Simulation summary

Rb2InBiBr5Cl in P1, no. 1
functional: CAM-B3LYP
average volume per atom: 41.6 A^3/atom

Rb2AgRhF6 in Fm-3m, no. 225
functional: PBEsol
remark: without LO-TO splitting
highest Γ-point phonon frequency: 499 cm^-1